MoS₂ (molybdenum(IV) sulfide) (P6₃/mmc), 2H, (10-10)[-12-10] shear, all other stress components relaxed; rev-vdW-DF2; true (Cauchy) shear stress when sheared by 1.4%: 1.16 GPa; true (Cauchy) shear stress when sheared by 3.5%: 2.88 GPa; true (Cauchy) shear stress when sheared by 7%: 5.53 GPa; true (Cauchy) shear stress when sheared by 10.5%: 7.75 GPa; true (Cauchy) shear stress when sheared by 14%: 9.36 GPa